{"compound": "O vacancy close to the Al0.25Ga0.75N(0001)/Al2O3 interface", "system": "2.9 Å deep in a-Al2O3 on N-face Al0.25Ga0.75N (000-1), interface 2, 3 Al neighbours", "method": "HSE06", "remark": "one site in one model; a metastable level; this method missed its lab check", "ε_vert(+1→0) − E_VBM(Al0.25Ga0.75N) [eV]": 2.93, "structural relaxation energy after vertical charging, q = +1 to q = 0 [eV]": 1.36, "ε_vert(0→+1) − E_VBM(Al0.25Ga0.75N) [eV]": 0.29, "structural relaxation energy after vertical charging, q = 0 to q = +1 [eV]": 1.28, "offset ΔQ of the potential energy minima in the configuration coordinate diagram, +1/0 [amu^½ Å]": 1.8}